- wurtzite AlN in P63mc, Ag on Al's site, charge +1, spin 3/2, about C3v symmetry, nucleus: N with 3 Al at 1.89 Å and 1 Ag at 2.13 Å, 2.13 Å from the atom with the most spin: DD-PBE0 on HSE06 geometries isotropic part of the nitrogen-14 hyperfine tensor 5.76 MHz, ¹⁴N anisotropic hyperfine constant b (A∥ = a + 2b) 6.74 MHz, e²Qq/h (¹⁴N) 3.88 MHz, net unpaired spin inside the atomic Voronoi polyhedron 0.458 electrons